Calculated properties

Calculations on an O atom (of a hydroxyl; neighbours Ga at 2.05 Å (which has 3 O), Zn at 2.11 Å (4 O), In at 2.34 Å (6 O); H at 0.983 Å; 0.98 Å from the defect) at interstitial H (charge -1; as a hydroxyl; nearest metals Ga at 2.3 Å, Zn at 2.4 Å, Zn at 2.7 Å, In at 2.8 Å and Ga at 2.8 Å) in amorphous In-Ga-Zn oxide (In:Ga:Zn = 1:3:2) with LAK ΔSCF on r2SCAN geometries (remark: a learned potential made the glass; metals trap two of the electrons, and in HSE06 such forms are almost never as stable as charge +1; includes a lasting rearrangement of the glass; without the cell's charged background, about 0.2 eV higher per unit of positive charge) yield an O 1s binding energy relative to the average for oxygen in the defect-free film of 1.53 eV.

Calculations on an O atom (bonded to C, and to Al of the surface) of intact adsorbed acetylacetone (enol) on hydroxyl-covered α-Al2O3(1-102) bearing 4.1 bridging and 4.1 terminal OH per nm² (adsorbed at an areal density of 0.82/nm²) with HSE06 ΔSCF on r2SCAN+rVV10 geometries (remark: not checked against measurements; at best metastable, as a reacted form is lower) yield an O 1s XPS chemical shift from O bound to C in gas-phase acetylacetone (Hacac) of 0.03 eV.

With PBEsol ΔSCF on HSE06 geometries, we obtain for an O atom (bonded to 1 P at 1.54 Å and 1 Al at 1.79 Å with an angle of 119°; bonded to the added P; 0.7 Å into the amorphous Al2O3 from the interface) at P on In's site (charge +2; 0.4 Å into the InP from the interface) in a stack of Al2O3 on In-terminated InP(001) (remark: atoms' shifts narrowly missed their lab check; one small model of the interface; includes a wider rearrangement of the stack; atoms move off their sites) an O 1s core-electron binding energy shift (ΔCEBE), zeroed at the interior average of the amorphous Al2O3 film without the defect of 1.54 eV, an initial-state component of the O 1s binding-energy shift, referenced to the average peak position inside the pristine a-Al2O3 of 1.77 eV and a final-state shift ΔEFS(O 1s) vs. the mean line inside a-Al2O3 without the defect of -0.23 eV.

With r2SCAN ΔSCF on HSE06 geometries, we obtain for an O atom (bonded to 1 Ga at 1.96 Å and 3 Zn at 1.98 to 2.15 Å; 2.4 Å from the defect's centre; 4.3 Å into the amorphous InGaZn4O7 from the interface) at an O vacancy (charge 0; 2.0 Å into the amorphous InGaZn4O7 from the interface) in a stack of a-HfO2/a-InGaZn4O7 stack (remark: atoms' shifts narrowly missed their lab check; one small model of the interface; includes a wider rearrangement of the stack; atoms move off their sites) an O 1s core-electron binding energy shift (ΔCEBE), zeroed at the interior average of the amorphous InGaZn4O7 film without the defect of 0.54 eV.

Calculations on an O atom (of a hydroxyl; neighbours In at 2.10 Å (which has 5 O), In at 2.23 Å (6 O); H at 0.969 Å; 0.97 Å from the defect) at interstitial H (charge -1; as a hydroxyl; nearest metals In at 2.5 Å, In at 2.6 Å, In at 2.6 Å, Ga at 2.7 Å and Zn at 3.0 Å) in a-In–Ga–Zn–O with cation ratio In:Ga:Zn = 5:1:3 with HSE06 ΔSCF on r2SCAN geometries (remark: a learned potential made the glass; it may ionize in a larger cell; metals trap two of the electrons, and in HSE06 such forms are almost never as stable as charge +1; without the cell's charged background, about 0.2 eV higher per unit of positive charge) yield an O 1s binding energy relative to the average for oxygen in the defect-free film of 1.68 eV.

With r2SCAN ΔSCF, we obtain for an O atom (of a hydroxyl; neighbours Ga at 1.88 Å (which has 4 O), Ga at 1.89 Å (4 O); H at 0.998 Å; 1.0 Å from the defect) at an O vacancy holding two H (charge +2; as one H on metal and a hydroxyl; the missing O was bonded to 2 Ga and 2 Zn; nearest metals Ga at 1.9 Å, Zn at 1.9 Å, Ga at 2.4 Å, Zn at 2.5 Å and Zn at 3.3 Å) in amorphous ternary oxide containing gallium and zinc in a mole ratio of 2 to 1 (remark: a learned potential made the glass; without the cell's charged background, about 0.2 eV higher per unit of positive charge) an O 1s binding energy relative to the average for oxygen in the defect-free film of 1.79 eV.

With r2SCAN ΔSCF, we obtain for an O atom (neighbours Zn at 1.89 Å (which has 3 O), Zn at 1.96 Å (4 O), Zn at 2.00 Å (4 O), Zn at 2.05 Å (4 O); 3.11 Å from the defect) at an O vacancy (charge 0; the missing O was bonded to 2 In and 2 Zn; nearest metals In at 1.5 Å, Zn at 1.9 Å, Zn at 2.4 Å, In at 2.5 Å and Zn at 2.9 Å) in amorphous ternary oxide containing indium and zinc in a mole ratio of 1 to 2 (remark: not checked against measurements; a learned potential made the glass; includes a lasting rearrangement of the glass) an O 1s binding energy relative to the average for oxygen in the defect-free film of 0.13 eV.

Calculations on an O atom (bonded to 2 Si at 1.59 to 1.66 Å with an angle of 152°; 3.5 Å from the defect's centre; 0.7 Å into the Si from the interface) at P on Si's site with added H (charge +2; 2.7 Å into the Si from the interface) in a stack of SiO2-on-silicon system with (001) substrate orientation with HSE06 ΔSCF (remark: atoms' shifts narrowly missed their lab check; one small model of the interface; includes this model's interface dipole) yield an O 1s core-electron binding energy shift (ΔCEBE), zeroed at the interior average of the amorphous SiO2 film without the defect of 0.05 eV.